First-principles data

CFC-12(311) [Fdd2] by r2SCAN+rVV10 => γ$_{surf}$ 0.10 J/m^2
BaPd$_2$SnAs [P4/nmm] by DFT-r2SCAN => total magnetic moment per atom 0.00 μ_B/atom